Calculated properties

monoclinic Sn2Ge4Se3Te3 (010) surface (Cm), 18.8 Å film | r2SCAN (remark: doubtful: it includes the strain energy of another functional's geometry) | surface energy γ 0.22 J/m^2
rhombohedral Si2CGe (11-20) surface (R3m), 8.4 Å film | CHGNet 0.3.0 (machine-learned potential) | surface energy γ 0.60 J/m^2
orthorhombic CoNi2Si6 (100) surface (Immm), 5.6 Å film | MACE-MPA-0 (machine-learned potential) | surface energy γ 1.36 J/m^2
trigonal TaWN2 (11-20) surface (P3m1), 4.5 Å film | PBEsol (remark: doubtful: the reference from which the result counts may be unsound) | surface energy γ 1.58 J/m^2
orthorhombic Fe3Ni2 (001) surface (Immm), 13.1 Å film | PBEsol | surface energy γ 2.53 J/m^2
ZrNbC2 (R-3m), (10-10) surface, 5.6 Å film | PBEsol | surface energy γ 3.73 J/m^2
tetragonal Li3PS2Se2 (100) surface (P-421m), 9.2 Å film | PBE | surface energy γ 0.21 J/m^2
rhombohedral ordered SnSe0.5Te0.5 (11-20) surface (R-3m), 4.3 Å film | PET-OMAD-S (machine-learned potential) | surface energy γ 0.25 J/m^2